Calculated properties

## glassy Si-Zr-Al-O-N (cation ratio Si:Zr:Al = 56:24:20, N/(N+O) = 0.1)
r²SCAN+rVV10 results
remark: a learned potential made the glass
ε_∞: 2.98
static dielectric constant: 7.97

## glassy indium magnesium oxide (Mg/(In+Mg) = 0.19)
r²SCAN+rVV10 results
remark: a learned potential made the glass
ε_∞: 4.32
static dielectric constant: 15.0

## glassy Ge–As–Se (30 at.% Ge, 5 at.% As and 65 at.% Se)
r²SCAN+rVV10 results
remark: a learned potential made the glass
ε_∞: 6.59
static dielectric constant: 9.17

## glassy Sn–Ga–Te (24 at.% Sn, 22 at.% Ga and 54 at.% Te)
r²SCAN+rVV10 results
remark: a learned potential made the glass
ε_∞: 15.9
static dielectric constant: 32.4

## glassy Si-O-N (N/(N+O) = 0.25)
r²SCAN+rVV10 results
remark: a learned potential made the glass; the cells have voids
ε_∞: 2.53
static dielectric constant: 4.73

## amorphous Al66La22Y12 oxide
r²SCAN+rVV10 results
remark: a learned potential made the glass
ε_∞: 3.21
static dielectric constant: 12.5

## glassy SiBGeOx (Si:B:Ge = 64:30:6)
r²SCAN+rVV10 results
remark: a learned potential made the glass; the cells have voids
ε_∞: 2.12
static dielectric constant: 3.68

## glassy tantalum aluminum niobium oxide (Al/(Ta+Al+Nb) = 0.12, Nb/(Ta+Al+Nb) = 0.08)
r²SCAN+rVV10 results
remark: a learned potential made the glass
ε_∞: 4.14
static dielectric constant: 17.9

## glassy BSiCaAlOx (B:Si:Ca:Al = 33:31:27:9)
r²SCAN+rVV10 results
remark: a learned potential made the glass
ε_∞: 2.48
static dielectric constant: 6.65

## glassy silicon lanthanum oxide (La/(Si+La) = 0.22)
r²SCAN+rVV10 results
remark: a learned potential made the glass
ε_∞: 2.64
static dielectric constant: 7.73

## glassy Al-Si-O-N (cation ratio Al:Si = 60:40, N/(N+O) = 0.31)
r²SCAN+rVV10 results
remark: a learned potential made the glass
ε_∞: 3.13
static dielectric constant: 8.25

## amorphous Ge19As17Se64
r²SCAN+rVV10 results
remark: a learned potential made the glass
ε_∞: 6.61
static dielectric constant: 9.50

## amorphous Hf57Ti24Al11Si8 oxide
r²SCAN+rVV10 results
remark: a learned potential made the glass
ε_∞: 4.28
static dielectric constant: 18.6

## glassy AlSiSrOx (Al:Si:Sr = 45:28:27)
r²SCAN+rVV10 results
remark: a learned potential made the glass
ε_∞: 2.62
static dielectric constant: 8.10

## amorphous Sn53Zn47 oxide
r²SCAN+rVV10 results
remark: a learned potential made the glass
ε_∞: 4.23
static dielectric constant: 15.0

## glassy silicon strontium oxide (Sr/(Si+Sr) = 0.09)
r²SCAN+rVV10 results
remark: a learned potential made the glass
ε_∞: 2.24
static dielectric constant: 4.65

## glassy InGaZnSnOx (In:Ga:Zn:Sn = 39:30:19:12)
r²SCAN+rVV10 results
remark: a learned potential made the glass
ε_∞: 4.17
static dielectric constant: 14.8

## glassy tin magnesium oxide (Mg/(Sn+Mg) = 0.24)
r²SCAN+rVV10 results
remark: a learned potential made the glass
ε_∞: 4.01
static dielectric constant: 14.9

## glassy HfYSiOx (Hf:Y:Si = 48:33:19)
r²SCAN+rVV10 results
remark: a learned potential made the glass
ε_∞: 3.77
static dielectric constant: 16.1

## glassy HfLaSiAlOx (Hf:La:Si:Al = 32:30:22:16)
r²SCAN+rVV10 results
remark: a learned potential made the glass
ε_∞: 3.60
static dielectric constant: 15.0

## glassy Ag–Si–S (8 at.% Ag, 29 at.% Si and 63 at.% S)
r²SCAN+rVV10 results
remark: a learned potential made the glass
ε_∞: 4.86
static dielectric constant: 7.35

## amorphous Zn56Ge30Sn14 oxide
r²SCAN+rVV10 results
remark: a learned potential made the glass
ε_∞: 3.74
static dielectric constant: 12.4

## glassy SiLaHfOx (Si:La:Hf = 53:30:17)
r²SCAN+rVV10 results
remark: a learned potential made the glass
ε_∞: 3.11
static dielectric constant: 12.2

## glassy Ge–Se–S (31 at.% Ge, 19 at.% Se and 50 at.% S)
r²SCAN+rVV10 results
remark: a learned potential made the glass
ε_∞: 4.64
static dielectric constant: 6.32